First-principles data

We ran PET-OMat-S (machine-learned potential) on La$_2$Ru$_2$Al$_2$C [C2/m] and found that its frequency of the lowest Γ-point optical mode (negative values denote imaginary frequencies) is 94.85 1/cm.

We ran PET-OMat-S (machine-learned potential) on Hf$_2$V$_6$SiGe$_3$ [C2] and found that its frequency of the lowest Γ-point optical mode (negative values denote imaginary frequencies) is 91.55 1/cm.

When GdPd$_2$Ga$_3$ [P6/mmm] is calculated with GGA-PBEsol, the frequency of the lowest Γ-point optical mode (negative values denote imaginary frequencies) is 33.35 1/cm.

When K2ZrF6 [P-62m] is calculated with PET-OMat-S (machine-learned potential), the frequency of the lowest Γ-point optical mode (negative values denote imaginary frequencies) is 74.89 1/cm.